Simulation summary

compound & space group & case & theory & remark & result \\
\hline
H$_{3}$SeBr & R3m & - & DFT-LDA & doubtful: it relaxed to a cell whose proportions differ from the given one's by over 8% & elastic stiffness constant C$_{44}$ 12.03 GPa; Poisson's ratio (Voigt–Reuss–Hill average) 0.307 \\
In3PSb2 & P3m1 & Se substituting for P (site 2 of 2), 1 in 6 & GGA-PBEsol & - & substitution energy E$_{sub}$ -0.36 eV \\